amorphous ternary oxide containing indium and gallium in a mole ratio of 1 to 2, O atom (bonded to 1 In and 3 Ga; 2.47 Å from the defect) at an O vacancy (charge 0; the missing O was bonded to 1 In and 3 Ga; nearest metals In at 1.8 Å, Ga at 1.9 Å, Ga at 2.3 Å, Ga at 2.3 Å and Ga at 3.2 Å) | r2SCAN (remark: not checked against measurements; a learned potential made the glass; with the core hole its sign may differ) | initial-state O 1s binding-energy shift (relative to its element's mean in the defect-free film) 0.25 eV | initial-state O 1s binding-energy shift (relative to the same atom without the defect) 0.33 eV
(001) silicon with a nitrided SiO2 dielectric, Si atom (bonded to 1 N at 1.63 Å and 3 O at 1.64 to 1.67 Å; 1.6 Å from the defect's centre; 2.2 Å into the amorphous SiO2 from the interface) at an N dangling bond (backed by two Si) (charge -1; 1.8 Å into the amorphous SiO2 from the interface) in a stack | r2SCAN ΔSCF on HSE06 geometries (remark: atoms' shifts narrowly missed their lab check; one small model of the interface; the frozen core made Si's shifts 12% too large in test molecules) | core-level Si 2p binding-energy shift (relative to the same atom without the defect) -1.69 eV
second transition state in the aqueous cleavage of the Si-C bond of Si(CH2SiH3)2F-CH2SiH3 (a cluster model of SiC or SiCO) by water, 3 further explicit waters, in pure water, associative path; at this point: H transfer | ωB97M-V/SMD//B3LYP-D4 | Si-C Wiberg bond order (bond to the leaving group) 0.69 | intrinsic atomic orbital charge on the central Si 1.57 e | intrinsic atomic orbital charge on the leaving C -1.10 e
the aqueous cleavage of the Si-Ge bond of SiH(GeH3)(OH)-GeH3 (a cluster model of SiGe) by HF, 3 further explicit waters, etchant at 1 mol/L, associative path | r2SCAN-D4/SMD//B3LYP-D4 (remark: this method missed its lab check; ωB97M-V's barriers for Ge and SiGe are far above those from measured etch rates) | Gibbs energy barrier at 25 °C (largest rise from the reactants or any minimum reached first) 66.6 kJ/mol | log10 of the Eyring rate per bond in s⁻¹ (25 °C, 1 mol/L of etchant) 1.1
clean C54-TiSi2(001), C atom (bonded to 3 H and C, and to Ti of the surface; one of 2 alike) of intact adsorbed GaEt3, coverage 0.64 per nm² | r2SCAN+rVV10 (remark: the thin slab distorts; the surface is metastable, as it has a lower form; at best metastable, as a reacted form is lower) | shortest bond length C-H 1.09 Å | longest bond length C-H 1.11 Å | bond length C-C 1.53 Å | bond length C-Ti (to the surface) 2.76 Å | height above the adsorbate-free surface's top heavy atom 2.7 Å
bare a-InGaZnO4, surface Zn atom (bonded to 3 O, and to N of the adsorbate; 1.6 Å below the adsorbate-free surface's top heavy atom) beside reacted trisilylamine (split into H8NSi3 (on O and Zn) and H (on Ga)), coverage 0.86 per nm² | r2SCAN on r2SCAN+rVV10 geometries (remark: one small patch, and a learned potential made the glass; other products may be lower) | Bader charge of Zn (ground state) 1.27 e | Bader charge of Zn (with the core hole, counting its charge) 1.86 e
adsorbed CO2 on Mo(321) | detailed balance with unit sticking on rev-vdW-DF2 (remark: this method missed its lab check on binding energies) | log10 of the desorption rate constant in s⁻¹ (200 °C) -5.6 | log10 of the desorption rate constant in s⁻¹ (300 °C) -1.8 | log10 of the desorption rate constant in s⁻¹ (400 °C) 0.9
CH3CH2CH3 adsorbed on Al/Ir-terminated IrAl(110) | rev-vdW-DF2 | C-C bond length within the adsorbate 1.52 Å